First-principles data

r²SCAN ΔSCF on r²SCAN+rVV10 geometries gives a Cl atom (in Cl5Si2; bonded to Si, and to Al of the surface; Cl-Si 2.20 Å, Cl-surface Al 2.51 Å; one of 2 alike) of reacted Si2Cl6 (split into Cl5Si2 (on Al and O) and Cl (on Al)) on bare (0001) surface of α-Al$_2$O$_3$ (coverage 0.73 per nm²) (remark: not checked against measurements; other products may be lower) a Cl 2p3/2 CLS vs. Si-bonded Cl in gas-phase Si$_2$Cl$_6$ of -2.11 eV, a Cl 2p3/2 BE shift, initial-state part (reference: Cl bonded to Si in gas-phase Si$_2$Cl$_6$) of -0.92 eV and a final-state relaxation contribution to the Cl 2p3/2 chemical shift from chlorine bonded to silicon in the free Si$_2$Cl$_6$ molecule of -1.19 eV. r²SCAN predicts that an O atom (bonded to 1 In, 1 Ga and 1 Zn; 3.46 Å from the defect) at interstitial H (charge +1; as a hydroxyl; nearest metals Ga at 2.4 Å, Ga at 2.5 Å, In at 2.5 Å, In at 2.6 Å and Zn at 3.3 Å) in amorphous InGaZnO$_4$ (remark: such values missed their lab check; a learned potential made the glass) has a ¹⁷O C_Q of 5.96 MHz and a η$_Q$ of 0.41.